Computed values

[r2SCAN meta-GGA] rocksalt cadmium sulphide, interstitial F (F(i)): excess volume of the cell with one added F atom over the pristine cell = 18.6 Å³, ΔM_tot of the cell on adding one F atom = 0.00 μ_B
[r2SCAN meta-GGA] Sr3W2O9 (#15), interstitial F (F(i)): excess volume of the cell with one added F atom over the pristine cell = 25.8 Å³, ΔM_tot of the cell on adding one F atom = 1 μ_B
[r2SCAN meta-GGA] β-Rh2As, interstitial F (F(i)): excess volume of the cell with one added F atom over the pristine cell = 19.7 Å³, ΔM_tot of the cell on adding one F atom = 0.00 μ_B
[r2SCAN meta-GGA] SrGe4O9 (#150), interstitial F (F(i)): excess volume of the cell with one added F atom over the pristine cell = 3.7 Å³, ΔM_tot of the cell on adding one F atom = 1 μ_B
[r2SCAN meta-GGA] inverse spinel magnesium gallate (#74), interstitial F (F(i)) (remark: with one O atom pushed out of its site): excess volume of the cell with one added F atom over the pristine cell = 11.2 Å³
[r2SCAN meta-GGA] GaAl3O6 (#148), interstitial F (F(i)): excess volume of the cell with one added F atom over the pristine cell = 10.8 Å³, ΔM_tot of the cell on adding one F atom = 1 μ_B
[r2SCAN meta-GGA] ZnRuO4 (#13), interstitial F (F(i)) (remark: with one O atom pushed out of its site): excess volume of the cell with one added F atom over the pristine cell = 15.9 Å³
[r2SCAN meta-GGA] Sc4In2O9 (P-3c1), interstitial F: excess volume of the cell with one added F atom over the pristine cell = 3.1 Å³, ΔM_tot of the cell on adding one F atom = 1 μ_B